Simulation summary

At the HSE06 hybrid DFT level, orthorhombic ordered Cs0.25Rb0.25Li0.5Br0.5Cl0.5 [Amm2, no. 38] (remark: doubtful: the cell and its end members may not have kept one structure) shows an enthalpy of mixing ΔH_mix from the Amm2 end members CsRbLi2Br4 and CsRbLi2Cl4 of 18.49 meV atom⁻¹.